## Ca₂ScPt₄Si₃ in C222
r2SCAN-L results
density of states within about 0.4 eV of the Fermi level: 0.539 states/eV per atom

## ordered Cs₀.₅Rb₀.₅BrF in I4mm, (100) surface plane, 6.2 Å film
r2SCAN+D3(BJ) results
ionization energy: 4.6 eV